First-principles data

Task: estimate the r2SCAN meta-GGA result for a (100)-oriented Au<sub>9</sub>Sn surface (C2/m, #12) (18.6 Å film).
Answer: electronic DOS in a window of about ±0.2 eV centered on the Fermi energy 0.297 states/eV per atom

Q: What does DFT (PBEsol) give for a slab model of the (100) surface of Ir<sub>3</sub>Co (about 8 Å thick)?
A: The electronic DOS in a window of about ±0.2 eV centered on the Fermi energy is 1.449 states/eV per atom, the spin polarization near the Fermi level is -15.18 % and the maximum atom-resolved spin moment is 1.635 Bohr magnetons.

Q: What does r²SCAN+rVV10 give for the (100) surface of Ti5Si (Cmmm) (3.9 Å film)?
A: The electronic DOS in a window of about ±0.2 eV centered on the Fermi energy is 1.386 states/eV per atom.

Q: What does r²SCAN+D3(BJ) give for a (100)-oriented Rh<sub>3</sub>In surface (Pmmn, #59) (9.0 Å film)?
A: The electronic DOS in a window of about ±0.2 eV centered on the Fermi energy is 1.194 states/eV per atom.

Q: What does DFT-LDA give for a (10-10)-oriented Hf<sub>3</sub>IrAu<sub>2</sub>Al<sub>3</sub> surface (P-62m, #189) (5.8 Å film)?
A: The electronic DOS in a window of about ±0.2 eV centered on the Fermi energy is 0.817 states/eV per atom.

Q: What does HSE06 hybrid DFT give for the (001) surface of In2Cu2Sn (C2/c) (5.7 Å film)?
A: The electronic DOS in a window of about ±0.2 eV centered on the Fermi energy is 0.344 states/eV per atom.

Task: estimate the BEEF-vdW result for a (001)-oriented Ag<sub>3</sub>Te<sub>2</sub> surface (P-42<sub>1</sub>m, #113) (10.2 Å film).
Answer: electronic DOS in a window of about ±0.2 eV centered on the Fermi energy 0.622 states/eV per atom

Q: What does OFR2 give for Sc<sub>2</sub>Mo<sub>2</sub>C<sub>3</sub> (C2/m, #12)?
A: The electronic DOS in a window of about ±0.2 eV centered on the Fermi energy is 0.369 states/eV per atom.

Q: What does HSE06 hybrid DFT give for the (11-20) surface of Y2PTe (P63/mmc) (10.1 Å film)?
A: The electronic DOS in a window of about ±0.2 eV centered on the Fermi energy is 0.233 states/eV per atom.

Q: What does N12 give for the (100) surface of Ti6CoCu (I4/mmm) (4.2 Å film)?
A: The electronic DOS in a window of about ±0.2 eV centered on the Fermi energy is 1.404 states/eV per atom.

Q: What does rev-vdW-DF2 give for the (11-20) surface of LaAlSi2 (P-3m1) (8.3 Å film)?
A: The electronic DOS in a window of about ±0.2 eV centered on the Fermi energy is 0.391 states/eV per atom.

Q: What does DFT (PBEsol) give for a slab model of the (100) surface of BaSr<sub>8</sub>Ca<sub>4</sub> (about 7 Å thick (on the ordered crystal's own axes), with Na for the outermost Ca) (remark: doubtful)?
A: The electronic DOS in a window of about ±0.2 eV centered on the Fermi energy is 1.058 states/eV per atom.